DFT results

Formula; Space group; System; Functional; Remark; Result
MgZn₂N₂ (112̄0) surface; P3̄m1; d_slab = 9.9 Å; HSE06; -; calculated E_g (direct) 1.468 eV
LaPtGe₂; P2₁/m; gallium-for-germanium substitution (Ga_Ge) (3-fold site), 1/16 substitution; PET-MAD-S 1.6 (machine-learned potential); -; energy of substitution 0.05 eV
W2NiP3; C2/m; (100) surface, 6.1 Å film; rev-vdW-DF2; -; vacuum work function 4.79 eV
NiFe (100) surface; P4/nmm; d_slab = 3.7 Å; r2SCAN; -; "electronic DOS in a window of about ±0.2 eV centered on the Fermi energy 0.752 states/eV per atom; spin polarisation of the electronic states near the Fermi level -63.75 %; maximum atom-resolved spin moment 3.049 μB"
TiS₃ (titanium trisulfide); -; 2D slab; SCAN; -; ionisation energy 5.55 eV
MgSiO3 post-perovskite; Cmcm; Pt substituting for Si, 1 in 6; HSE06; doubtful: two programs disagree under PBEsol; energy of substitution 6.88 eV
Pt₂Sn₃; P6₃/mmc; scandium-for-tin substitution (Sc_Sn) (10-fold site), 4.17% Sc doping; TM; -; electronic DOS in a window of about ±0.4 eV centered on the Fermi energy 0.327 states/eV per atom
AuAg3; Cmcm; (010) surface, 9.9 Å film; r2SCAN; -; vacuum work function 4.60 eV